Computed values

| Compound | Symmetry | Functional | Structural energy difference relative to the Pma2 form [meV per atom] |
|---|---|---|---|
| CuBiO2 | #11 | PBEsol | -193.2 |